DFT results

Task: estimate the WC result for the (10-10) surface plane of hexagonal ZrNi2Sn in P6_3/mmc, #194 (11.0 Å thick film).
Answer: E_vac − E_F 3.35 eV

Q: What does HSE06 hybrid DFT give for the (100) surface plane of tetragonal ditantalum silicide (Ta2Si) in I4/mcm, #140 (9.2 Å thick film)?
A: The E_vac − E_F is 3.67 eV.

Task: estimate the DFT (PBEsol) result for the (11-20) surface plane of rhombohedral CdSnAsSb in R3m, #160 (6.7 Å thick film) (remark: doubtful).
Answer: E_vac − E_F 4.85 eV

Q: What does HSE06 hybrid DFT give for a (100) slab of ZrAu2 (about 7 Å thick, with silver in place of the outermost gold)?
A: The E_vac − E_F is 3.69 eV.

Task: estimate the DFT (PBEsol) result for the (010) surface plane of orthorhombic TiNi2CuAl2 in Amm2, #38 (6.3 Å thick film).
Answer: E_vac − E_F 4.57 eV

Task: estimate the WC result for the (11-20) surface of Ba2PdGe in R3m (9.0 Å film).
Answer: E_vac − E_F 1.92 eV

Q: What does SOGGA give for a (001) slab of TiNiCu2 (~10 Å slab cut parallel to {001} of the tetragonal parent structure, with Al occupying the outermost Cu sites)?
A: The E_vac − E_F is 3.34 eV.

Q: What does r2SCAN meta-GGA give for the (100) surface plane of tetragonal Zr2FeSi2 in P4/mbm, #127 (6.1 Å thick film)?
A: The E_vac − E_F is 3.54 eV.

Q: What does DFT (PBEsol) give for the (11-20) surface plane of hexagonal indium monobismuthide (InBi) in P-6m2, #187 (5.1 Å thick film)?
A: The E_vac − E_F is 3.69 eV.

Task: estimate the HISS result for the (110) surface plane of cubic LiNbIrAl in F-43m, #216 (6.5 Å thick film) (remark: doubtful).
Answer: E_vac − E_F 3.67 eV

Q: What does rVV10 give for the (100) surface plane of tetragonal CaRh2Si2 in I4/mmm, #139 (4.0 Å thick film)?
A: The E_vac − E_F is 4.32 eV.

Task: estimate the SOGGA result for the (100) surface plane of tetragonal Y4Al2O in I4/mmm, #139 (11.4 Å thick film).
Answer: E_vac − E_F 3.00 eV